DFT results

Q: What does r2SCAN give for rhombohedral Sc3GaZr3O12 (space group R3, #146)?
A: The bulk modulus B0 is 206 GPa.

Q: What does phonons alone in r²SCAN, at 300 K give for cubic MgPdBe4 (space group F-43m, #216) (spin-orbit: if heavy)?
A: The ρph(300 K) is 28.28 μΩ cm and the electron MFP at 300 K (r²SCAN, incl. SOC correction if any) is 18.5 nm.